First-principles data

Calculations on an intact Si–N bond near the interface between Si3N4 and Si(001) (1.7 Å into the amorphous Si3N4 from interface 2, total charge 0, reaction: among the atoms of Si-N + H2, a step that breaks H-H and forms Si-H and N-H) with HISS (remark: one path at one site in one model; a more direct path may be much lower; not checked against measurements) yield a saddle-point energy relative to the neutral site and H2 at infinite separation of 3.39 eV.
With HSE06, we obtain for a normal Ga-O bond in the near-interface region of HfO2 on GaN(0001) (0.0 Å into the GaN from interface 1, the Ga face, (0001), of GaN against HfO2, total charge 0, reaction: among the atoms of Ga-O + H2, a step that breaks O-Hf, O-Hf, Hf-O, Hf-O, Hf-H, Hf-O, O-Hf and H-H and forms O-H, O-Hf, Hf-O, O-Hf, Hf-O, Hf-O, Hf-H and Hf-O) (remark: one path at one site in one model; a more direct path may be much lower; may include a change elsewhere in the stack; the top is that of the reactants' approach, before the bond breaks; not checked against measurements) a saddle-point energy relative to the neutral site and H2 at infinite separation of 1.14 eV.